| formula | symmetry | case | functional | remark | result |
|---|---|---|---|---|---|
| GeTiO4 | Cmmm | on the lattice of GeSiO4 | HSEsol | - | calculated E_gap 3.14 eV |
| Ti₃HfO₈ | P2/m | (001) plane strained biaxially by -0.5% | DFT-PBE | doubtful | CBM effective mass 0.91 m_0 |